DFT results

r2SCAN run on (10-10) BaMgCu2 surface (P63/mmc, no. 194), slab thickness = 7.8 Å finished: ⟨dNN⟩ = 2.657 Å, film thickness (nucleus to nucleus) = 6.546 Å, minimum distance between any two atoms = 2.454 Å
HSE06 run on (001) KNaZnO2 surface (C2/c, no. 15), slab thickness = 8.9 Å finished: ⟨dNN⟩ = 2.121 Å, film thickness (nucleus to nucleus) = 7.316 Å, minimum distance between any two atoms = 1.813 Å
r2SCAN run on Pb4Cd2S3Se3 (C2/m), (010) surface, 18.5 Å film finished: ⟨dNN⟩ = 2.799 Å, film thickness (nucleus to nucleus) = 16.48 Å, minimum distance between any two atoms = 2.570 Å
PBEsol run on Rh2CoAl, (11-20) film, about 8 Å thick, with Pt for the outermost Al finished: ⟨dNN⟩ = 2.432 Å, thickness t measured between outermost atomic centres = 6.705 Å, nearest-neighbour separation between a substitutional atom and the host film = 2.436 Å
r2SCAN run on (101) VSn2 surface (I4/mcm, no. 140), slab thickness = 6.2 Å finished: ⟨dNN⟩ = 2.688 Å, film thickness (nucleus to nucleus) = 4.930 Å, minimum distance between any two atoms = 2.652 Å
r2SCAN run on (100) Hf2Zr2VN5 surface (C2/m, no. 12), slab thickness = 13.7 Å finished: ⟨dNN⟩ = 2.153 Å, film thickness (nucleus to nucleus) = 12.54 Å, minimum distance between any two atoms = 1.998 Å
r2SCAN run on (001) Ni3Sn surface (Pmmn, no. 59), slab thickness = 13.5 Å finished: ⟨dNN⟩ = 2.510 Å, film thickness (nucleus to nucleus) = 12.06 Å, minimum distance between any two atoms = 2.398 Å
PBEsol run on (001) Cs2MnSnTe4 surface (Fddd, no. 70), slab thickness = 6.3 Å finished: ⟨dNN⟩ = 3.014 Å, film thickness (nucleus to nucleus) = 3.250 Å, minimum distance between any two atoms = 2.721 Å
r²SCAN+D3(BJ) run on TaSn2S4Se2 (C2/m, no. 12), isolated sheet, 1-layer-thick film finished: ⟨dNN⟩ = 2.538 Å, thickness t measured between outermost atomic centres = 3.162 Å, a-axis lattice constant = 3.593 Å, unit cell dimension b = 19.66 Å
r2SCAN run on (10-10) IrAl2 surface (P-62m, no. 189), slab thickness = 12.3 Å finished: ⟨dNN⟩ = 2.523 Å, film thickness (nucleus to nucleus) = 10.70 Å, minimum distance between any two atoms = 2.448 Å
PBEsol run on (11-20) Cr2AlC surface (R3m, no. 160), slab thickness = 8.4 Å finished: ⟨dNN⟩ = 2.070 Å, film thickness (nucleus to nucleus) = 7.128 Å, minimum distance between any two atoms = 1.868 Å
PBEsol run on (101) CoIn2 surface (I4/mcm, no. 140), slab thickness = 4.2 Å finished: ⟨dNN⟩ = 2.487 Å, film thickness (nucleus to nucleus) = 2.448 Å, minimum distance between any two atoms = 2.242 Å